rev-vdW-DF2 gives ScB₂P₃ (space group Cmcm, No. 63) a density of states within about 0.4 eV of the Fermi level of 0.326 states/eV per atom.